Computed values

substitutional Al on a Ti site at the C54 TiSi2(001)/bcc Ta(110) coincidence interface, one solute atom per 1.18 nm², matched at 6:15 surface cells, rotated by 10.7°, Ta strained by 1.6% and 0.2%, with a the shortest axis and c the longest by r2SCAN meta-GGA (remark: not checked against measurements; an idealized interface, with no sites tried inside the Ta) => segregation energy at the most stable site, relative to a substitutional site in bulk TiSi2 (negative = favorable segregation) -1.95 eV